We ran r2SCAN on magnesium at the Σ13 (510) symmetric tilt boundary about the [001] axis in fcc copper (replacing Cu, 3.07 solute atoms per nm²) and found that its minimum Mg-Cu distance is 2.68 Å, its magnesium solute charge by Bader partitioning is 1.60 e and its grain boundary expansion relative to the clean boundary, measured along the boundary normal is 0.10 Å.